First-principles data

double perovskite strontium aluminum niobate, temperature: 300 by Boltzmann equation in r2SCAN -> mean lattice thermal conductivity at 300 K by the Boltzmann equation in r2SCAN 8.83 W/(m K), lattice thermal conductivity in r2SCAN at 300 K in the worst direction 8.80 W/(m K), ratio of the best direction's lattice thermal conductivity to the worst's at 300 K by the Boltzmann equation in r2SCAN 1.00, mean width of the phonons, as a share of their frequency, at 300 K by the Boltzmann equation in r2SCAN 2.10 %, share of the lattice thermal conductivity that is tunnelling between modes at 300 K by the Boltzmann equation in r2SCAN 8.77 %
K2AsP (space group P212121), temperature: 300 by Boltzmann equation in r2SCAN -> mean lattice thermal conductivity at 300 K by the Boltzmann equation in r2SCAN 0.95 W/(m K), lattice thermal conductivity in its worst direction at 300 K by the Boltzmann equation in r2SCAN 0.75 W/(m K), ratio of the best direction's lattice thermal conductivity to the worst's at 300 K by the Boltzmann equation in r2SCAN 1.76, mean width of the phonons, as a share of their frequency, at 300 K by the Boltzmann equation in r2SCAN 3.15 %, share of the lattice thermal conductivity that is tunnelling between modes at 300 K by the Boltzmann equation in r2SCAN 15.06 %
monoclinic Pd2TiO6 (space group C2/m), temperature: 300 by Boltzmann equation in r2SCAN -> mean lattice thermal conductivity at 300 K by the Boltzmann equation in r2SCAN 4.17 W/(m K), mean width of the phonons, as a share of their frequency, in r2SCAN at 300 K 7.6 %, share of the lattice thermal conductivity that is tunnelling between modes at 300 K by the Boltzmann equation in r2SCAN 21.91 %
monoclinic CsInSb4 (space group C2), temperature: 300 by Boltzmann equation in r2SCAN+rVV10 -> mean lattice thermal conductivity at 300 K by the Boltzmann equation in r2SCAN 0.84 W/(m K), lattice thermal conductivity in its worst direction at 300 K by the Boltzmann equation in r2SCAN 0.40 W/(m K), ratio of the best direction's lattice thermal conductivity to the worst's at 300 K by the Boltzmann equation in r2SCAN 3.22, mean width of the phonons, as a share of their frequency, at 300 K by the Boltzmann equation in r2SCAN 2.06 %, share of the lattice thermal conductivity that is tunnelling between modes at 300 K by the Boltzmann equation in r2SCAN 4.23 %